{"formula": "trigonal ordered W0.5Mo0.5S1.25Te0.75", "sg": "P3m1", "case": "neutral vacancy on the Te sublattice (site 1 of 3), pure-element reservoirs, 48-atom supercell", "xc": "r2SCAN+rVV10", "defect formation enthalpy ΔH_f [eV]": 1.9}
{"formula": "tetragonal LaGaAl3", "sg": "I4mm", "case": "neutral La-on-Al antisite (4-fold site), pure-element reservoirs, 45-atom supercell", "xc": "OFR2", "remark": "doubtful: it includes the strain energy of another functional's geometry", "defect formation enthalpy ΔH_f [eV]": 1.4}
{"formula": "hexagonal ordered W0.75Mo0.25SeTe", "sg": "P-6m2", "case": "neutral Se-on-Mo antisite, pure-element reservoirs, 48-atom supercell", "xc": "HSE06 hybrid DFT", "remark": "doubtful: it includes the strain energy of another functional's geometry", "defect formation enthalpy ΔH_f [eV]": 5.0}
{"formula": "monoclinic AgZnBi", "sg": "C2/m", "case": "neutral Ag-on-Bi antisite, pure-element reservoirs, 24-atom supercell", "xc": "MS-PBEl", "remark": "doubtful: it includes the strain energy of another functional's geometry", "defect formation enthalpy ΔH_f [eV]": 0.4}
{"formula": "CaLa9Y2", "sg": "P4/mmm", "case": "neutral Y interstitial, 24-atom cell, from the pure elements", "xc": "HSE06 hybrid DFT", "remark": "doubtful: it includes the strain energy of another functional's geometry", "defect formation enthalpy ΔH_f [eV]": 1.3}
{"formula": "cubic Y2Pd6B", "sg": "Fm-3m", "case": "neutral vacancy on the Y sublattice, pure-element reservoirs, 36-atom supercell", "xc": "r2SCAN meta-GGA", "defect formation enthalpy ΔH_f [eV]": 2.8}
{"formula": "Pt5TlAs", "sg": "P4/mmm", "case": "neutral Pt vacancy (12-fold site), 28-atom cell, from the pure elements", "xc": "DFT (PBEsol)", "defect formation enthalpy ΔH_f [eV]": 0.3}
{"formula": "tetragonal Pt9Sn2Sb", "sg": "P4/mmm", "case": "neutral interstitial N atom, pure-element reservoirs, 24-atom supercell", "xc": "r2SCAN meta-GGA", "defect formation enthalpy ΔH_f [eV]": 4.0}
{"formula": "tetragonal CoGa5", "sg": "I4/mcm", "case": "neutral interstitial B atom, 24-site supercell, μ_Co at the Co-rich limit", "xc": "r2SCAN+rVV10", "defect formation enthalpy ΔH_f [eV]": 1.4}
{"formula": "CaCu2Zn3", "sg": "P6/mmm", "case": "neutral Zn-on-Cu antisite, 36-atom cell, from the pure elements", "xc": "PET-OMat-S (machine-learned potential)", "defect formation enthalpy ΔH_f [eV]": 0.0}
{"formula": "tetragonal Pt2CuAl", "sg": "I4/mmm", "case": "neutral Pt-on-Cu antisite, pure-element reservoirs, 32-atom supercell", "xc": "DFT (PBEsol)", "defect formation enthalpy ΔH_f [eV]": 0.6}
{"formula": "monoclinic Cu2RhSe4", "sg": "P2/m", "case": "neutral vacancy on the Se sublattice (next to 2 Cu, 1 Rh and 1 Se), pure-element reservoirs, 28-atom supercell", "xc": "r2SCAN meta-GGA", "defect formation enthalpy ΔH_f [eV]": 2.1}
{"formula": "cubic NbNi5", "sg": "F-43m", "case": "neutral vacancy on the Nb sublattice, 24-site supercell, μ_Nb at the Nb-rich limit", "xc": "MACE-MPA-0 (machine-learned potential)", "defect formation enthalpy ΔH_f [eV]": 4.2}
{"formula": "rhombohedral Ti5Ga2C3", "sg": "R-3m", "case": "neutral Ti-on-Ga antisite, pure-element reservoirs, 40-atom supercell", "xc": "DFT (PBEsol)", "defect formation enthalpy ΔH_f [eV]": 1.5}
{"formula": "Pt2PdCu3", "sg": "P4/mmm", "case": "neutral Cu vacancy (next to 4 Cu, 4 Pd and 4 Pt), 54-atom cell, from the pure elements", "xc": "HSE06 hybrid DFT", "remark": "doubtful: it includes the strain energy of another functional's geometry", "defect formation enthalpy ΔH_f [eV]": 1.6}
{"formula": "Ru2Si", "sg": "C2/m", "case": "neutral Ru-on-Si antisite, 36-atom cell, Si-rich", "xc": "HSE06 hybrid DFT", "remark": "doubtful: it includes the strain energy of another functional's geometry", "defect formation enthalpy ΔH_f [eV]": 4.0}
{"formula": "monoclinic Hg6SeTe5", "sg": "P2", "case": "neutral Se-on-Te antisite (site 2 of 3), pure-element reservoirs, 24-atom supercell", "xc": "LAK", "remark": "doubtful: it includes the strain energy of another functional's geometry", "defect formation enthalpy ΔH_f [eV]": -0.3}
{"formula": "Au2GeSb", "sg": "R-3m", "case": "neutral Ge-on-Sb antisite, 28-atom cell, from the pure elements", "xc": "r2SCAN meta-GGA", "defect formation enthalpy ΔH_f [eV]": 0.4}
{"formula": "monoclinic HCuOF", "sg": "P2_1/c", "case": "neutral vacancy on the F sublattice, pure-element reservoirs, 32-atom supercell", "xc": "DFT-LDA", "remark": "doubtful: it includes the strain energy of another functional's geometry", "defect formation enthalpy ΔH_f [eV]": 3.4}
{"formula": "monoclinic Rb2Li2ZrTe4", "sg": "C2", "case": "neutral vacancy on the Li sublattice (site 2 of 2), pure-element reservoirs, 36-atom supercell", "xc": "HSE06 hybrid DFT", "remark": "doubtful: it includes the strain energy of another functional's geometry", "defect formation enthalpy ΔH_f [eV]": 2.9}
{"formula": "tetragonal Ca2Pd4Ga3Sb", "sg": "P-4m2", "case": "neutral Ca-on-Pd antisite (site 1 of 3), pure-element reservoirs, 30-atom supercell", "xc": "PET-OMAD-S (machine-learned potential)", "defect formation enthalpy ΔH_f [eV]": 1.8}
{"formula": "orthorhombic Cs2Ni3S4", "sg": "Fmmm", "case": "neutral S-on-Ni antisite (site 2 of 2), pure-element reservoirs, 36-atom supercell", "xc": "SevenNet-l3i5 (machine-learned potential)", "defect formation enthalpy ΔH_f [eV]": 1.8}
{"formula": "rhombohedral HgZn5Te6", "sg": "R3", "case": "neutral vacancy on the Zn sublattice (site 1 of 3), pure-element reservoirs, 24-atom supercell", "xc": "MACE-MPA-0 (machine-learned potential)", "defect formation enthalpy ΔH_f [eV]": 2.0}
{"formula": "Ga4P2AsSb", "sg": "Pm", "case": "neutral Ga-on-P antisite (site 1 of 2), 32-atom cell, from the pure elements", "xc": "r2SCAN+D4", "remark": "doubtful: it includes the strain energy of another functional's geometry", "defect formation enthalpy ΔH_f [eV]": 1.9}
{"formula": "rhombohedral YTlSeTe", "sg": "R3m", "case": "neutral native Se interstitial, pure-element reservoirs, 28-atom supercell", "xc": "r2SCAN+SOC", "remark": "doubtful: it includes the strain energy of another functional's geometry", "defect formation enthalpy ΔH_f [eV]": 0.7}
{"formula": "trigonal PdSn6Bi2", "sg": "P31m", "case": "neutral vacancy on the Sn sublattice (2-fold site), pure-element reservoirs, 27-atom supercell", "xc": "r2SCAN meta-GGA", "defect formation enthalpy ΔH_f [eV]": 0.1}
{"formula": "BaSr", "sg": "P63/mmc", "case": "neutral Sr-on-Ba antisite, 36-atom cell, Ba-rich", "xc": "r2SCAN meta-GGA", "defect formation enthalpy ΔH_f [eV]": 0.0}
{"formula": "W2IrCo", "sg": "P4/mmm", "case": "neutral Ir-on-Co antisite, 32-atom cell, from the pure elements", "xc": "PET-OMat-S (machine-learned potential)", "defect formation enthalpy ΔH_f [eV]": -0.6}
{"formula": "monoclinic ordered SnSSe0.75Te0.25", "sg": "Pm", "case": "neutral vacancy on the S sublattice (site 3 of 4), pure-element reservoirs, 24-atom supercell", "xc": "HSE06+D3(BJ)", "remark": "doubtful: it includes the strain energy of another functional's geometry", "defect formation enthalpy ΔH_f [eV]": 1.8}
{"formula": "InAlPSb", "sg": "P3m1", "case": "neutral Sb-on-P antisite, 36-atom cell, from the pure elements", "xc": "HSE06 hybrid DFT", "remark": "doubtful: it includes the strain energy of another functional's geometry", "defect formation enthalpy ΔH_f [eV]": 0.1}
{"formula": "monoclinic MgCd3Zn2O6", "sg": "Cm", "case": "neutral interstitial H atom, pure-element reservoirs, 24-atom supercell", "xc": "TM", "remark": "doubtful: it includes the strain energy of another functional's geometry", "defect formation enthalpy ΔH_f [eV]": 0.1}
{"formula": "hexagonal Ti4SbN2S", "sg": "P-6m2", "case": "neutral vacancy on the N sublattice, pure-element reservoirs, 32-atom supercell", "xc": "HSE06 hybrid DFT", "remark": "doubtful: it includes the strain energy of another functional's geometry", "defect formation enthalpy ΔH_f [eV]": 4.1}